compound & symmetry & system & method & remark & result \\
\hline
Cl-covered Mo(321) surface (atomic Cl adlayer) & - & 1.11 nm² cell & rev-vdW-DF2 & - & work function at an adsorbate density of 12.6 nm⁻² 5.29 eV; mean Bader charge per adsorbate at 12.6 per nm² -0.51 e; work function at an adsorbate density of 13.5 nm⁻² 5.68 eV; mean Bader charge per adsorbate at 13.5 per nm² -0.49 e \\
one Ru atom on free-standing graphene with a six-atom hole (one ring) whose 6 rim atoms are replaced by N & - & where it lands, in a periodic sheet of 66 atoms & r2SCAN+rVV10 & - & work function of the face carrying the atom 3.98 eV \\
an adlayer of atomic C on N-terminated ε-TaN(10-11) & - & 1.12 nm² cell & rev-vdW-DF2 & the surface itself rearranges & work function at an adsorbate density of 8.9 nm⁻² 5.44 eV; mean Bader charge per adsorbate at 8.9 per nm² -0.52 e; work function at an adsorbate density of 9.8 nm⁻² 5.36 eV; mean Bader charge per adsorbate at 9.8 per nm² -0.45 e; work function at an adsorbate density of 10.7 nm⁻² 5.63 eV; mean Bader charge per adsorbate at 10.7 per nm² -0.48 e \\
TiN & Fm-3m & free-standing 0.45 nm thick (110) film, 3 atomic layers & RPBE on rescaled r2SCAN geometries & this method missed its lab check on elements' work functions & work function 3.02 eV \\
TiSi & Pnma & isolated [100] nanowire with a diameter of 0.76 nm, made, 20 atoms per repeat, as Ti10Si10 & PBEsol on rescaled r2SCAN geometries & this method missed its lab check on elements' work functions; counted from a Fermi level inside its gap & work function 3.96 eV \\
pseudomorphic Au on Pd(100) & - & 2 monolayers & r2SCAN+rVV10 & the slab's magnetism may be an artefact & work function 5.32 eV; shortest interfacial bond length to substrate Pd 2.84 Å; first-layer Bader charge per atom -0.01 e; surface-layer spin moment per atom, magnitude, from Hirshfeld analysis 0.00 μ_B; d-band center of the top layer relative to the Fermi level -3.58 eV \\
adlayer of MeCp on Hf/N-terminated HfN(100) & - & 1.03 nm² cell & rev-vdW-DF2 & a forced packing, past saturation; the program warned about an electronic state & work function at an adsorbate density of 4.9 nm⁻² 3.97 eV; mean Bader charge per adsorbate at 4.9 per nm² -0.59 e \\
clean Cu(110) surface after uptake of 2.8 O atoms/nm² & - & 0.72 nm² cell & RPBE//r2SCAN+rVV10 & a rebuilt layer, which a real surface needn't reach; r2SCAN+rVV10 missed its lab check on level shifts & work function 4.29 eV; shift in work function (ΔΦ) caused by the surface modification -0.01 eV \\
an adlayer of N(CH3)3 on Al-terminated θ-CuAl2(001) & - & 1.46 nm² cell & rev-vdW-DF2 & - & work function at an adsorbate density of 0.7 nm⁻² 3.28 eV; mean Bader charge per adsorbate at 0.7 per nm² -0.11 e; work function at an adsorbate density of 1.4 nm⁻² 2.71 eV; mean Bader charge per adsorbate at 1.4 per nm² -0.13 e; work function at an adsorbate density of 2.1 nm⁻² 2.32 eV; mean Bader charge per adsorbate at 2.1 per nm² -0.14 e \\
(CH$_{3}$)$_{3}$CN(ads) layer on MoSi$_{2}$(110) (tetragonal phase, Mo/Si-term.) & - & 1.25 nm² cell & rev-vdW-DF2 & - & work function at an adsorbate density of 3.2 nm⁻² 3.12 eV; mean Bader charge per adsorbate at 3.2 per nm² -1.41 e \\
clean Ni(111) surface after uptake of 4.8 S atoms/nm² & - & 0.62 nm² cell & rev-vdW-DF2//r2SCAN+rVV10 & its electronic state is in doubt; r2SCAN+rVV10 missed its lab check on level shifts & work function 5.49 eV; shift in work function (ΔΦ) caused by the surface modification 0.14 eV \\
RuAl & Pm-3m & free-standing 0.63 nm thick (110) film, 3 atomic layers, with 7.9 N atoms/nm² adsorbed in an ordered layer on the top face & DFT (r2SCAN) & this method missed its lab check on elements' work functions & work function Φ averaged over both faces 5.27 eV \\
IrAl & Pm-3m & free-standing 0.75 nm thick (100) film, 5 atomic layers, both faces Al-terminated & PBEsol on rescaled r2SCAN geometries & this method missed its lab check on elements' work functions & work function 4.26 eV \\
coherent epitaxial Cu layer on the clean TiN(111) surface with Ti as the outermost substrate layer & - & 3 monolayers & r2SCAN+rVV10 & the slab's magnetism may be an artefact & work function 4.48 eV; shortest interfacial bond length to substrate Ti 2.66 Å; first-layer Bader charge per atom -0.54 e; surface-layer spin moment per atom, magnitude, from Hirshfeld analysis 0.00 μ_B; d-band center of the top layer relative to the Fermi level -2.12 eV \\
NO adlayer on the Co/Si-terminated CoSi$_{2}$(110) surface & - & 1.21 nm² cell & rev-vdW-DF2 & - & work function at an adsorbate density of 6.6 nm⁻² 5.26 eV; mean Bader charge per adsorbate at 6.6 per nm² -0.53 e; work function at an adsorbate density of 8.2 nm⁻² 5.63 eV; mean Bader charge per adsorbate at 8.2 per nm² -0.67 e; work function at an adsorbate density of 9.9 nm⁻² 5.90 eV; mean Bader charge per adsorbate at 9.9 per nm² -0.76 e \\
initially bare Al(100), after adsorbing 3.1 F per nm² & - & 1.27 nm² cell & rev-vdW-DF2//r2SCAN+rVV10 & a rebuilt layer, which a real surface needn't reach; r2SCAN+rVV10 missed its lab check on level shifts & work function 4.64 eV; shift in work function (ΔΦ) caused by the surface modification 0.20 eV \\
an adlayer of N(CH3)2 on Si/Ti-terminated Ti5Si3(0001) & - & 1.44 nm² cell & rev-vdW-DF2 & the surface itself rearranges; a forced packing, past saturation & work function at an adsorbate density of 6.9 nm⁻² 3.17 eV; mean Bader charge per adsorbate at 6.9 per nm² -0.63 e \\
an adlayer of NO on Si-terminated Mo5Si3(110) & - & 1.01 nm² cell & rev-vdW-DF2 & the surface itself rearranges; at best metastable in rev-vdW-DF2 & work function at an adsorbate density of 11.9 nm⁻² 6.23 eV; mean Bader charge per adsorbate at 11.9 per nm² -1.48 e; work function at an adsorbate density of 14.9 nm⁻² 6.61 eV; mean Bader charge per adsorbate at 14.9 per nm² -1.34 e \\
an adlayer of RhCp on Si-terminated MnP-type RhSi(011) (axes b < a < c) & - & 1.58 nm² cell & rev-vdW-DF2 & - & work function at an adsorbate density of 0.6 nm⁻² 4.32 eV; mean Bader charge per adsorbate at 0.6 per nm² -0.23 e; work function at an adsorbate density of 1.3 nm⁻² 4.10 eV; mean Bader charge per adsorbate at 1.3 per nm² -0.28 e; work function at an adsorbate density of 1.9 nm⁻² 3.97 eV; mean Bader charge per adsorbate at 1.9 per nm² -0.30 e \\
pseudomorphic Os on monolayer MoS2 & - & 2 monolayers & r2SCAN+rVV10 & - & work function 4.96 eV; shortest interfacial bond length to substrate S 2.31 Å; first-layer Bader charge per atom 0.20 e; surface-layer spin moment per atom, magnitude, from Hirshfeld analysis 0.00 μ_B; d-band center of the top layer relative to the Fermi level -1.58 eV \\
pseudomorphic Pd/Fe(100) & - & 1 monolayer & r2SCAN+rVV10 & - & work function 4.65 eV; shortest interfacial bond length to substrate Fe 2.55 Å; first-layer Bader charge per atom -0.41 e; surface-layer spin moment per atom, magnitude, from Hirshfeld analysis 0.39 μ_B; d-band center of the top layer relative to the Fermi level -2.49 eV \\
single Mo atom on freestanding 1H-phase TaS$_{2}$ monolayer with two S vacancies on opposite faces at nearest sites & - & where it lands, in a periodic sheet of 46 atoms & rev-vdW-DF2 & - & work function of the face carrying the atom 5.71 eV \\
CH$_{2}$CHCH$_{2}$ adlayer on the Ni/Si-terminated NiSi(111) surface & - & 1.16 nm² cell & rev-vdW-DF2 & - & work function at an adsorbate density of 3.5 nm⁻² 4.01 eV; mean Bader charge per adsorbate at 3.5 per nm² -1.38 e; work function at an adsorbate density of 5.2 nm⁻² 4.02 eV; mean Bader charge per adsorbate at 5.2 per nm² -1.20 e \\
TaP & I4$_{1}$md & free-standing (001) slab, 1.71 nm thick,, 12 atomic layers, unlike faces with the top one Ta-terminated & DFT (r2SCAN) & this method missed its lab check on elements' work functions; magnetic here, unlike the bulk, perhaps spuriously & work function Φ averaged over both faces 4.76 eV \\